Task: estimate the EV93 result for NaHTe (No. 5).
Answer: average high-frequency dielectric constant 3.052 and long-wavelength refractive index n∞ averaged over polarisation directions 1.747

Task: estimate the DFT (LDA) result for HfV2S2Se4 (No. 156) (remark: doubtful: it includes the strain energy of another functional's geometry).
Answer: E_form -1.0 eV per atom

Q: What does DD-RSH-CAM give for 2H-tungsten diselenide (at 1.5 GPa)?
A: The calculated bandgap is 1.3 eV.
Experiment gives WSe2 (2H, P63/mmc) at ambient pressure a band gap of 1.2 eV (bulk, indirect).

Task: estimate the DFT (LDA) result for cubic calcium metasilicate perovskite (No. 221) (remark: without LO-TO splitting).
Answer: highest-frequency Γ mode without LO–TO splitting 763 1/cm

Task: estimate the DFT-HSE06 result for BaMn2Sb2 (No. 139) (+3% uniaxial strain along [100]) (remark: not the ground state).
Answer: net spin moment 2.0 μB per atom

Task: estimate the DFT-PBEsol result for HfAuIn (No. 216).
Answer: volume per atom 22 Å^3/atom

Task: estimate the DFT-HSE06 result for CuLuSe2 (No. 156).
Answer: minimum optical phonon frequency ω_min at the Γ point (imaginary modes negative) 38.47 1/cm

Q: What does DFT-r2SCAN give for ordered BaCaZn0.5Cd0.5S3 (No. 38)?
A: The volume per atom is 25 Å^3/atom.